How well do first-principles methods describe V2Ni21B6 (Fm-3m)?

Lattice constant a. Calculations give 10.43 Å with PBE. Measurements give 10.485 Å (Cr23C6 type (tau)).